DFT results

According to r2SCAN+rVV10, wz-GaN:Ca,Si with 8.33% Ca and 8.33% Si as percentages of all cation sites (stress-free, single Ga₄₀Ca₄Si₄N₄₈ special quasirandom structure, collective polarization reversal through the hexagonal-BN-like intermediate) has an average displacement of the anions with respect to the cations of 1.284 Å and an average dynamical charge per anion along the switching path of -2.98 e.
According to r2SCAN+rVV10, polar orthorhombic (Pca21) HfO2 with La on 6.25% of the cation sites and Nb on 6.25% of the cation sites (stress-free, one quasi-random Hf28La2Nb2O64 cell, uniform polarization reversal with the polar and spacer layers swapping roles) has an average displacement of the anions with respect to the cations of 0.566 Å and an average dynamical charge per anion along the switching path of -1.96 e.
At the r2SCAN+rVV10 level, calcium-doped ZrO₂ in the polar Pca2_1 phase, Ca on 3.12% of cation sites with compensating V_O on 1.56% of O sites ((111)-oriented film at -2% epitaxial strain, biaxial, one Zr₃₁CaO₆₃ special quasirandom structure, uniform switching through the t-phase) shows an average displacement of the anions with respect to the cations of 0.552 Å and an average dynamical charge per anion along the switching path of -1.98 e.
According to r2SCAN+rVV10, polar orthorhombic (Pca21) ZrO2 with Al on 6.25% of the cation sites and Ta on 6.25% of the cation sites (stress-free, one quasi-random Zr28Al2Ta2O64 cell, uniform polarization reversal through the tetragonal structure) has an average displacement of the anions with respect to the cations of 0.504 Å and an average dynamical charge per anion along the switching path of -1.97 e.
According to r2SCAN+rVV10, wurtzite Al0.67Sc0.33N with La on 16.7% of the cation sites ((0001) film at 0% biaxial strain, one quasi-random Al24Sc16La8N48 cell, uniform polarization reversal through the layered hexagonal structure) has an average displacement of the anions with respect to the cations of 1.035 Å and an average dynamical charge per anion along the switching path of -3.00 e.
According to r2SCAN+rVV10, HfO₂ in the polar orthorhombic Pca2_1 phase ((101)-oriented film under +1% epitaxial (biaxial) strain, coherent polarization switching through the tetragonal phase) has an average displacement of the anions with respect to the cations of 0.556 Å and an average dynamical charge per anion along the switching path of -1.94 e.
At the r2SCAN+rVV10 level, gadolinium-doped ZrO₂ in the polar Pca2_1 phase, Gd on 6.25% of cation sites with compensating V_O on 1.56% of O sites (stress-free, one SQS (Zr₃₀Gd₂O₆₃), homogeneous switching, polar layers become spacers and spacers become polar) shows an average displacement of the anions with respect to the cations of 0.524 Å and an average dynamical charge per anion along the switching path of -1.98 e.
According to r2SCAN+rVV10, Pca2₁ HfO₂ with 12.5% Al on cation sites and compensating vacancies on 3.12% of O sites, dopants filling adjacent cation planes perpendicular to the b axis in turn (zero stress, Hf₂₈Al₄O₆₂ supercell, homogeneous switching via Pbcm with O atoms crossing the cation planes) has an average displacement of the anions with respect to the cations of 0.773 Å and an average dynamical charge per anion along the switching path of -2.03 e.
At the r2SCAN+rVV10 level, Pca2₁ ZrO₂ with 12.5% Ga on cation sites and 6.25% F on anion sites (stress-free, one Zr₂₈Ga₄O₆₀F₄ SQS, homogeneous ferroelectric reversal along the tetragonal-mediated path) shows an average displacement of the anions with respect to the cations of 0.420 Å and an average dynamical charge per anion along the switching path of -1.81 e.
At the r2SCAN+rVV10 level, polar orthorhombic (Pca21) Hf0.5Zr0.5O2 with Lu on 12.5% of the cation sites and Nb on 12.5% of the cation sites (stress-free, one quasi-random Hf12Zr12Lu4Nb4O64 cell, uniform polarization reversal through the tetragonal structure) shows an average displacement of the anions with respect to the cations of 0.575 Å and an average dynamical charge per anion along the switching path of -1.98 e.
According to r2SCAN+rVV10, Pca2₁ Hf₀.₂₅Zr₀.₇₅O₂ with an uncompensated oxygen-vacancy concentration of 6.25% of the O sublattice (zero external stress, single Zr₂₄Hf₈O₆₀ SQS cell, concerted ferroelectric switching by O migration across the cation layers via Pbcm) has an average displacement of the anions with respect to the cations of 0.677 Å and an average dynamical charge per anion along the switching path of -2.08 e.
According to r2SCAN+rVV10, cobalt-doped ZrO₂ in the polar Pca2_1 phase, Co on 6.25% of cation sites with compensating V_O on 3.12% of O sites (stress-free, one Zr₃₀Co₂O₆₂ SQS, homogeneous ferroelectric reversal along the tetragonal-mediated path) has an average displacement of the anions with respect to the cations of 0.497 Å and an average dynamical charge per anion along the switching path of -1.97 e.